According to rVV10, ScSb5Se6Te3 [Cm] has a volume per atom of 30 Å³/atom. According to HSE06, CdMgZn2S3Se [Pm] has a volume per atom of 23 Å³/atom. According to GGA-PBEsol, Al3GaAs2Sb2 [Cm] has a volume per atom of 26 Å³/atom. According to GGA-PBEsol, Ge5Se5S [Cm] has a volume per atom of 21 Å³/atom. According to r2SCAN+SOC, BiCa2As [P4/mmm] has a volume per atom of 27 Å³/atom. According to GGA-PBEsol, AlZnPd4Zr2 [P-3m1] has a volume per atom of 17 Å³/atom. At the GGA-PBEsol level, Bi2Ni4Sb2As3P [P1] shows a volume per atom of 18 Å³/atom. According to PET-MAD-S 1.6 (machine-learned potential), In3Ir [Pnma] has a volume per atom of 21 Å³/atom.